Simulation summary

ordered Mg0.4Hg0.2Zn0.4Se in C2
functional: HSE06
calculated smallest direct band-gap energy Eg,dir: 2.29 eV
calculated band-gap energy (incl. SOC): 2.16 eV

ordered CdGeAs0.5P1.5 in C2
functional: HSE06
calculated smallest direct band-gap energy Eg,dir: 1.35 eV
ρ: 4.82 g/cc
energy relative to the most stable decomposition products: 4 meV/atom

hexagonal diamond silicon
functional: HSE06
calculated smallest direct band-gap energy Eg,dir: 1.70 eV
experiment: Si (phase not stated): smallest direct gap 3.4 eV (4.2 K, at Γ point)

Ca(N3)2 in Fddd
functional: HSE06
calculated smallest direct band-gap energy Eg,dir: 4.78 eV
ρ: 2.19 g/cc
energy relative to the most stable decomposition products: 136 meV/atom
experiment: density 2.2 g/cm³